When a suspended (0001)-oriented film, 1.3 nm in thickness, of TaN (No. 187) (9 atomic layers thick, Ta-terminated top and bottom, top side covered with 6.7 ordered H adatoms per nm²) is calculated with RPBE on rescaled r²SCAN geometries (remark: not checked against measurements), the energy of adsorption per hydrogen atom from 1/2 H₂, negative when bound, neglecting zero-point vibrations is -1.18 eV.
When a suspended (111)-oriented film, 1.24 nm in thickness, of TiSi₂ (No. 70) (a < b < c setting, 20 atomic layers, Si-terminated on both faces with the cut 0.28 Å above the next Si layer, ordered H adlayer of 4.4 atoms/nm² on the top face) is calculated with r²SCAN (remark: not checked against measurements; for the clean film: partly reconstructed from the ideal cut), the energy of adsorption per hydrogen atom from 1/2 H₂, negative when bound, neglecting zero-point vibrations is -0.34 eV.